Simulation summary

- bare NiSi(010), in the setting Pnma, whose b is the shortest axis, surface Ni atom (bonded to 4 Si, and to I and Ti of the adsorbate; 0.2 Å above the adsorbate-free surface's top heavy atom) beside intact adsorbed TiI4, coverage 0.89 per nm²: PBEsol ΔSCF on r²SCAN+rVV10 geometries (remark: its lab check passed, but had no case like this; the thin slab distorts; the surface is metastable, as it has a lower form; partly dissociated, with a bond stretched by over 18%; its calibration, in a metal, may not carry over; at best metastable, as a reacted form is lower) BE(Ni 2p3/2) relative to the Fermi edge with single-line experimental calibration 853.07 eV